Simulation summary

1. rhombohedral Al3 Cu1 Ni1 Pt1 in R3m, #160: vdW-DF2 (remark: doubtful: it includes the strain energy of another functional's geometry) heat of formation -0.36 eV atom⁻¹
2. monoclinic Nb1 S2 Se4 Ta1 W1 in Cm, #8: DFT (LDA) (remark: doubtful: it includes the strain energy of another functional's geometry) heat of formation -0.92 eV atom⁻¹
3. Ag3Pd in Pm-3m: DFT-PBE heat of formation -0.05 eV atom⁻¹
4. tetragonal Au1 Si3 Sr1 in I4mm, #107: DFT (r2SCAN) heat of formation -0.37 eV atom⁻¹
5. rhombohedral Co2 Ni2 Si7 W1 in R3m, #160: DFT (r2SCAN) heat of formation -0.31 eV atom⁻¹
6. D019 Mg3Sn: DFT (r2SCAN) heat of formation -0.11 eV atom⁻¹
7. BiSbSeTe2 in R3m, sheet, 1 layer: SevenNet-0+D3(BJ) (machine-learned potential) heat of formation -0.15 eV atom⁻¹
8. monoclinic Al4 N6 Sc1 Y1 in Cm, #8: DFT-PBE heat of formation -1.44 eV atom⁻¹